First-principles data

t-phase ZrO2 (space group P42/nmc) with 6.25 cation% Sn, in-plane lattice fixed to the polar phase's (001) plane at 0% biaxial strain, most stable orientation of this phase, one Zr30Sn2O64 special quasirandom structure
functional: HSE06 on r²SCAN+rVV10 geometries
remark: the same calculation in r2SCAN+rVV10 missed its lab check
energy relative to the polar Pca21 film: 30.1 meV per formula unit

bare Au(111), Cl atom (in ClMoO2; bonded to Mo) of the adsorbed product of the step MoO2Cl2 → MoO2Cl* + Cl*, coverage 0.86 per nm²
functional: r²SCAN+rVV10
remark: the real surface's full reconstruction is left out; the product may have lower forms
bond length Cl-Mo: 2.26 Å
height above the adsorbate-free surface's top heavy atom: 3.5 Å

second transition state (TS2) of Ge–Se bond oxidation by H2O2 in water, GeH2(OH)–SeGeH3 GeSe model cluster, 3 further explicit waters, etchant at 1 mol/L, multistep oxidation; at this point: 2 H transfers
functional: ωB97M-V/SMD//B3LYP-D4
Ge-Se Wiberg bond order (bond to the leaving group): 0.73
intrinsic atomic orbital charge on the central Ge: 0.87 e
intrinsic atomic orbital charge on the leaving Se: 0.53 e

gallium nitride, interstitial zinc, zero net charge
functional: HSE06
distance from Zn to N (the nearest N): 1.99 Å
stretching force constant between Zn and N (the nearest N): 7.8 eV/Å²
distance from Zn to N (the 2nd to 3rd nearest N): 2.15 Å
stretching force constant between Zn and N (the 2nd to 3rd nearest N): 2.9 eV/Å²
distance from Zn to Ga (the nearest Ga): 2.20 Å
stretching force constant between Zn and Ga (the nearest Ga): 13.3 eV/Å²

uncovered (111) face of platinum, O atom (in C12H9Co2O6; bonded to C; O-C 1.17 Å; one of 4 alike) of reacted dicobalt hexacarbonyl tert-butylacetylene (split into C12H9Co2O6 (on Pt) and H (on Pt)), adsorbed at an areal density of 0.94/nm²
functional: r²SCAN on r²SCAN+rVV10 geometries
remark: other products may be lower
Bader charge of O (ground state): -1.12 e
Bader charge of O (with the core hole, counting its charge): -0.73 e
adsorbate's gain of Bader electrons with the core hole (which overstates the charge transfer): 0.89
range of the initial-state O 1s shifts over the like atoms (highest less lowest): 0.15 eV

4H-SiC in P63mc, Cl on C's site next to interstitial H, on the hexagonal site of C, net spin 1 μB at charge +1 and 0 μB at charge 0, in a metastable form at charge +1
functional: HISS
mass-weighted displacement ΔQ between the charge states (+1/0): 0.99 amu^½ Å
largest displacement of an atom between the charge states (+1/0): 0.12 Å

amorphous InGaZnO4 quenched at 270 K/ps, Ga atom (bonded to 4 O; 3.21 Å from the defect) at an O vacancy with one H 3.6 Å away (charge -1; as H on metal; the missing O was bonded to 2 In and 1 Ga; the metals nearest to the vacant site are Zn at 1.5 Å, In at 1.9 Å, Zn at 2.1 Å, Zn at 2.6 Å and Ga at 3.0 Å)
functional: r2SCAN
remark: such values missed their lab check; a learned potential made the glass; metals trap two of the electrons, and in HSE06 such forms are almost never as stable as charge +1; includes a lasting rearrangement of the glass
quadrupole coupling C_Q of ⁷¹Ga: 20.4 MHz
field-gradient asymmetry η: 0.73

gaseous LaH(vinyl)2, name: hydridodivinyllanthanum
functional: G0W0@ωB97X-D3(BJ)//ωB97X-D3(BJ)
remark: not checked against measurements
binding energy of occupied level 7 (counted from the highest, with levels of like energy grouped): 23.2 eV
binding energy of occupied level 8 (counted from the highest, with levels of like energy grouped): 25.0 eV
binding energy of occupied level 9 (counted from the highest, with levels of like energy grouped): 25.8 eV

HfS2 (P-3m1) with 11.1% Nb substitution for Hf (1.7×10²¹ cm⁻³), ordered uncharged dopants in a bulk layered crystal, r2SCAN+rVV10-optimized lattice of the undoped material, spin-orbit effects ignored
functional: HSE06 on r²SCAN+rVV10 geometries
remark: not checked against measurements
theoretical band gap of the undoped host: 1.851 eV

N2H4* decomposition to 2 NH2* on the (321) surface of molybdenum already carrying 2.4 cyclopentadienyl (Cp) groups per square nanometer, simulation cell of 1.67 nm² in the surface plane
functional: optB88-vdW//rev-vdW-DF2
remark: the same calculation in rev-vdW-DF2 missed its lab check on clean surfaces' barriers; the layer has a lower arrangement that the search missed; the clean surface's cell may differ in width
energy of the transition state less that on the clean surface, both relative to the gas: 0.48 eV

α-cristobalite SiO2(101) surface with 4.9 single silanol groups/nm², reaction O-Zr(NEtMe)3* + NH2 → O-Zr(NEtMe)2(NMeCHMe)* + NH3 (hydrogen abstraction by a radical; following O-H* + Zr(NEtMe)4 → O-Zr(NEtMe)3* + HNEtMe; the grafted Zr is bonded to one O and one OH of the surface), periodic cell with a 1.63 nm² cross section
functional: r²SCAN+rVV10
remark: not checked against measurements; no other adsorption site was searched
adsorption energy before reaction (negative if bound): -0.16 eV

interstitial nitrogen just below the scandium-terminated (010) surface of ScSi, axis convention c < a < b, Γ_N = 1.7 nm⁻², preferred site between 2.15 and 4.3 Å deep
functional: rev-vdW-DF2
remark: run without spin, though it may be magnetic
height of N above the clean surface's top atoms: -3.21 Å
distance from N to the nearest Si: 1.93 Å
distance from N to the nearest Sc: 2.12 Å
Bader charge of N: -1.83 e

adsorbate-free RuAl(110), ordered monolayer of the thiol C8H18S (R-SH → RS* + ½ H2, R = octyl), 2-molecule cell, 3.19 molecules/nm²
functional: BEEF-vdW on rev-vdW-DF2 geometries
remark: not checked against measurements; r2SCAN+rVV10's magnetism here may be an artefact
reaction energy per molecule (from the uncoated surface and the gas, negative if favourable): -2.25 eV
work function of the uncoated surface: 4.91 eV

cubic Mo3Al in Pm-3n, molybdenum diffusion via vacancies, self-diffusion
functional: PBEsol on r²SCAN geometries
remark: not checked against measurements; an upper bound; activation energies built on it missed their lab check
migration barrier (in all three dimensions): 3.49 eV

wet-etch reaction in which aqueous NH2O⁻ breaks the Si-Si bond of silicon modeled as a SiH(SiH3)(OH)-SiH3 cluster, 3 extra explicit H2O, [etchant] = 1 M, associative pathway
functional: B3LYP-D4/C-PCM
remark: this method missed its lab check
Gibbs energy rise at 25 °C (between the two points that set ωB97M-V's barrier): 55.2 kJ/mol

β-Si3N4 in P63/m, interstitial Ag, charge 0, spin 1/2, about C3h symmetry, nucleus: Si with 4 N at 1.73 to 1.74 Å, 6.05 Å from the atom with the most spin, mean of 6 alike
functional: DD-PBE0 on HSE06 geometries
net spin on the atom (in its Voronoi cell): 0.001 electrons

initially bare anatase TiO2(001) surface at an adsorbed HF coverage of 0.8 nm⁻², lateral cell area of 1.28 nm²
functional: r²SCAN+rVV10
remark: a rebuilt layer, which a real surface needn't reach; from a provisional projection; the starting surface has a lower form
mean F-Ti ICOHP (added F bonded to 2 Ti): -3.07 eV
mean F-Ti bond order ICOBI (added F bonded to 2 Ti): 0.38

reaction NiCp(NO)* → Ni(NO)* + (Cp)* on Ni/Si-terminated NiSi(111) precovered with 5.2 CH3 per nm², simulation cell of 1.16 nm² in the surface plane
functional: optB88-vdW//rev-vdW-DF2
remark: the same calculation in rev-vdW-DF2 missed its lab check on clean surfaces' barriers; the layer rearranges into a higher form than its reference, and a lower one may exist; an adsorbed state may be short-lived; a lower path may have been missed
activation barrier from the adsorbed reactant: 1.74 eV

argutite (germanium dioxide), nitrogen substituting for oxygen complexed with fluorine substituting for oxygen, charge +1, spin 1/2, about C2v symmetry, nucleus: O with 3 Ge at 1.88 to 1.92 Å, 2.7 Å from the atom with the most spin, mean of 4 alike
functional: r²SCAN on HSE06 geometries
quadrupole coupling eQVzz/h of ¹⁷O: 7.48 MHz
net spin on the atom (in its Voronoi cell): 0.013 electrons

monoclinic zirconia, strontium substituting for zirconium complexed with silicon substituting for zirconium, charge -1, spin 1/2, about C1 symmetry, nucleus: Zr with 7 O at 2.08 to 2.27 Å, 2.27 Å from the atom with the most spin
functional: HSE06
remark: this charge is never the stable one; the isotropic part lacks core polarization
axial ⁹¹Zr hyperfine coupling b (A∥ = a + 2b): -0.41 MHz

amorphous Ga2O3, O atom (neighbours Ga at 1.80 Å (which has 4 O), Ga at 1.96 Å (5 O), Ga at 1.98 Å (5 O)), defect-free, quenched sample 7, rearranged to a lower form, 1 eV broadening, energy scale calibrated to ZnO's measured peak
functional: r²SCAN with half a core hole
remark: not checked against measurements; a learned potential made the glass
peak cross-section of the O K-edge absorption (1st of 2 peaks): 1.38 Mb
peak cross-section of the O K-edge absorption (2nd of 2 peaks): 0.80 Mb

V/Cu(110) (single adatom)
functional: transition-state theory on r²SCAN+rVV10
remark: this method missed its lab check on barriers; the adatom is metastable, as it's lower once it enters or rearranges the surface; only a scale, as the barrier is under 3 kT
rate per path of hopping in the easiest direction (400 °C): 1.5e+11 s⁻¹

anatase TiO2 (101) (bulk I41/amd, free-standing slab, 6 cation layers), 2×1 cell, bare, 1 Ca on Ti sites and 1 O vacancy per 39 Å² cell, dopants in the outermost cation layer
functional: r²SCAN on r²SCAN+rVV10 geometries
remark: not checked against measurements
solution energy (taking up rock-salt CaO and giving off rutile TiO2): 0.320 eV per Ca
change on doping in the vacuum-level step (face near the dopants minus far face): -1.50 eV

zircon (ZrSiO4), aluminum substituting for silicon, spin state with total moment 1 μB for defect charge 0 and 0 μB for defect charge -1
functional: HSE06
remark: the same atoms are lower as another defect
mass-weighted displacement ΔQ between the charge states (0/-1): 2.38 amu^½ Å
largest displacement of an atom between the charge states (0/-1): 0.18 Å